According to r2SCAN meta-GGA, AsGe$_2$P$_3$Zn$_2$ in C2, no. 5 (T/K = 300) has a phonon frequency below which 50% of the heat is carried for a grain size of 100 nm of 75 1/cm and a phonon frequency below which 90% of the heat is carried for a grain size of 100 nm of 160 1/cm.

According to r2SCAN meta-GGA, AgBO$_6$Si$_2$ in C2/c, no. 15 (T/K = 600) has a phonon frequency below which 50% of the heat is carried for a grain size of 100 nm of 204 1/cm and a phonon frequency below which 90% of the heat is carried for a grain size of 100 nm of 640 1/cm.

According to r2SCAN meta-GGA, Ca$_2$FN$_2$ in C2/c, no. 15 (T/K = 600) has a phonon frequency below which 50% of the heat is carried for a grain size of 100 nm of 97 1/cm and a phonon frequency below which 90% of the heat is carried for a grain size of 100 nm of 223 1/cm.

According to r2SCAN meta-GGA, B$_3$Ca$_4$HoO$_{10}$ in Cm, no. 8 (T/K = 300) has a phonon frequency below which 50% of the heat is carried for a grain size of 100 nm of 87 1/cm and a phonon frequency below which 90% of the heat is carried for a grain size of 100 nm of 295 1/cm.

At the r2SCAN meta-GGA level, scheelite-type AsO$_4$Pr (T/K = 600) shows a phonon frequency below which 50% of the heat is carried for a grain size of 100 nm of 84 1/cm and a phonon frequency below which 90% of the heat is carried for a grain size of 100 nm of 233 1/cm.

At the r²SCAN+rVV10 level, Cu$_2$GaInTe$_4$ in I$\bar{4}$2m, no. 121 (T/K = 300) shows a phonon frequency below which 50% of the heat is carried for a grain size of 100 nm of 46 1/cm and a phonon frequency below which 90% of the heat is carried for a grain size of 100 nm of 97 1/cm.

According to r2SCAN meta-GGA, gittinsite (CaO$_7$Si$_2$Zr) (T/K = 300) has a phonon frequency below which 50% of the heat is carried for a grain size of 100 nm of 124 1/cm and a phonon frequency below which 90% of the heat is carried for a grain size of 100 nm of 403 1/cm.

At the r2SCAN meta-GGA level, CrSSb in P2$_1$3, no. 198 (T/K = 300) shows a phonon frequency below which 50% of the heat is carried for a grain size of 100 nm of 70 1/cm and a phonon frequency below which 90% of the heat is carried for a grain size of 100 nm of 111 1/cm.

According to r2SCAN meta-GGA, BaCu$_4$O$_{17}$P$_4$Ti in P42$_1$2, no. 90 (T/K = 600) has a phonon frequency below which 50% of the heat is carried for a grain size of 100 nm of 56 1/cm and a phonon frequency below which 90% of the heat is carried for a grain size of 100 nm of 312 1/cm.

According to r2SCAN meta-GGA, ordered AlAs$_{0.5}$P$_{0.5}$ in I$\bar{4}$2d, no. 122 (T/K = 600) has a phonon frequency below which 50% of the heat is carried for a grain size of 100 nm of 93 1/cm and a phonon frequency below which 90% of the heat is carried for a grain size of 100 nm of 190 1/cm.

At the r²SCAN+rVV10 level, GdS$_2$Tl in R$\bar{3}$m, no. 166 (T/K = 300) shows a phonon frequency below which 50% of the heat is carried for a grain size of 100 nm of 80 1/cm and a phonon frequency below which 90% of the heat is carried for a grain size of 100 nm of 186 1/cm.

At the r2SCAN meta-GGA level, GeS$_2$Sr in Pmc2$_1$, no. 26 (T/K = 600) shows a phonon frequency below which 50% of the heat is carried for a grain size of 100 nm of 59 1/cm and a phonon frequency below which 90% of the heat is carried for a grain size of 100 nm of 157 1/cm.

According to r²SCAN+U, CrO$_4$Zr in P2/c, no. 13 (T/K = 300) has a phonon frequency below which 50% of the heat is carried for a grain size of 100 nm of 127 1/cm and a phonon frequency below which 90% of the heat is carried for a grain size of 100 nm of 364 1/cm.

According to r²SCAN+rVV10, AlSe in P$\bar{6}$m2, no. 187 (T/K = 300) has a phonon frequency below which 50% of the heat is carried for a grain size of 100 nm of 84 1/cm and a phonon frequency below which 90% of the heat is carried for a grain size of 100 nm of 121 1/cm.

According to r2SCAN meta-GGA, ordered Ge$_{0.5}$Si$_{0.5}$ in Pmma, no. 51 (T/K = 300) has a phonon frequency below which 50% of the heat is carried for a grain size of 100 nm of 108 1/cm and a phonon frequency below which 90% of the heat is carried for a grain size of 100 nm of 230 1/cm.

At the r2SCAN meta-GGA level, MgSi$_{23}$ in Pm$\bar{3}$n, no. 223 (T/K = 300) shows a phonon frequency below which 50% of the heat is carried for a grain size of 100 nm of 125 1/cm and a phonon frequency below which 90% of the heat is carried for a grain size of 100 nm of 274 1/cm.